{"compound": "Y4Se3S", "space_group": "Pm-3m", "system": "La substituting for Y (next to 6 Se), 1 in 16", "method": "MS1", "remark": "doubtful: it includes the strain energy of another functional's geometry", "energy of substitution [eV]": -0.26}
{"compound": "PdCu6", "space_group": "R-3m", "system": "neutral Pd-on-Cu antisite (site 3 of 3), 28-atom cell", "method": "HSE06", "density of states within about 0.4 eV of the Fermi energy [states/eV per atom]": 0.229}
{"compound": "intermetallic Mg3TiRh4", "space_group": "P4/mmm, no. 123", "system": "neutral Ti_{Mg} defect (site 2 of 3), pure-element reservoirs, 32-atom supercell", "method": "PBEsol", "energy of formation [eV]": -1.70}
{"compound": "SrRuGa", "space_group": "P4/nmm", "system": "(101) surface, 11.3 Å film", "method": "HSEsol", "calculated VBM–CBM gap [eV]": 0.00}
{"compound": "intermetallic Zr7ScPb8", "space_group": "Cm, no. 8", "method": "PBEsol", "heat of formation [eV/atom]": -0.18}
{"compound": "ordered ReO3-type F6FeZr", "system": "neutral Vac_{Fe} defect, calculated in a cell of 32 atoms", "method": "r2SCAN+rVV10", "remark": "doubtful: the run may have ended in a false, metastable or unconverged electronic or spin state", "density of states within about 0.4 eV of the Fermi energy [states/eV per atom]": 0.277}
{"compound": "CsPbTlCl6", "space_group": "P312", "system": "(11-20) surface, 7.2 Å film", "method": "HSE06", "E_vac − E_VBM [eV]": 7.78}
{"compound": "intermetallic W3Mo4", "space_group": "I4/mmm, no. 139", "system": "neutral Vac_{W} defect (next to 8 Mo), W-rich limit, 35-atom supercell", "method": "r2SCAN", "energy of formation [eV]": 3.22}
{"compound": "intermetallic WIr2Pd", "space_group": "P-6m2, no. 187", "system": "biaxially strained by +0.75% in the (0001) plane", "method": "LAK", "density of states within about 0.4 eV of the Fermi energy [states/eV per atom]": 0.643}
{"compound": "CuGaOS", "space_group": "P21/c", "method": "HSEsol", "calculated VBM–CBM gap [eV]": 1.09}
{"compound": "intermetallic MgRh2In", "space_group": "Cmcm, no. 63", "method": "AM05", "density of states within about 0.4 eV of the Fermi energy [states/eV per atom]": 0.366}
{"compound": "Cd3S2Te", "space_group": "Imm2, no. 44", "system": "(100) surface, thickness t = 6.4 Å", "method": "r2SCAN", "E_vac − E_CBM [eV]": 3.82}
{"compound": "P4Sc5Se", "space_group": "I4/m, no. 87", "method": "PET-OMat-S (machine-learned potential)", "compression modulus [GPa]": 94}
{"compound": "intermetallic Ca2AgAl7", "space_group": "C222, no. 21", "method": "PBEsol", "lattice parameter a [Å]": 5.974, "cell parameter along the b axis [Å]": 5.989, "lattice parameter c [Å]": 11.39}
{"compound": "scandium gold selenide Sc4AuSe3", "space_group": "P2/c, no. 13", "system": "(010) surface, thickness t = 7.7 Å", "method": "HISS", "density of states within about 0.2 eV of the Fermi energy [states/eV per atom]": 0.650}
{"compound": "intermetallic TiAl5", "space_group": "Cmmm, no. 65", "system": "neutral H_{i} defect, calculated in a cell of 36 atoms", "method": "r2SCAN", "density of states within about 0.4 eV of the Fermi energy [states/eV per atom]": 0.533}
{"compound": "TiTa2Mo6", "space_group": "P-31m", "system": "(10-10) surface, 13.3 Å film", "method": "BEEF-vdW", "density of states within about 0.2 eV of the Fermi energy [states/eV per atom]": 0.847}
{"compound": "CaLa2NSb", "space_group": "P4/mmm, no. 123", "system": "neutral O_{i} defect, pure-element reservoirs, 30-atom supercell", "method": "MACE-MPA-0 (machine-learned potential)", "energy of formation [eV]": -4.08}
{"compound": "intermetallic TaNbSn", "space_group": "I4mm, no. 107", "system": "neutral Nb_{Ta} defect, calculated in a cell of 27 atoms", "method": "PBEsol", "density of states within about 0.4 eV of the Fermi energy [states/eV per atom]": 0.533}
{"compound": "magnesium zinc tin oxide Mg2ZnSn5O8", "space_group": "Pmm2, no. 25", "method": "B3PW91", "calculated largest spacing between adjacent energy levels near the Fermi level [eV]": 2.185, "calculated energy gap between occupied and unoccupied states [eV]": 2.185}
{"compound": "barium nickel oxide Ba3Ni2O6", "space_group": "I4/mmm, no. 139", "system": "(101) surface, thickness t = 3.8 Å", "method": "r2SCAN", "work function [eV]": 4.05}
{"compound": "NdCo2P2", "space_group": "I4/mmm", "system": "(100) surface, 7.6 Å film", "method": "PBEsol", "net magnetization [Bohr magnetons per atom]": 0.64}
{"compound": "CaClInO2", "space_group": "C2/m, no. 12", "system": "neutral Vac_{In} defect, pure-element reservoirs, 30-atom supercell", "method": "HSE06", "remark": "doubtful: it includes the strain energy of another functional's geometry", "energy of formation [eV]": 8.67}
{"compound": "intermetallic CoNi4Al5", "space_group": "C2/m, no. 12", "system": "(110) surface, thickness t = 7.6 Å", "method": "r2SCAN+rVV10", "density of states within about 0.2 eV of the Fermi energy [states/eV per atom]": 0.473}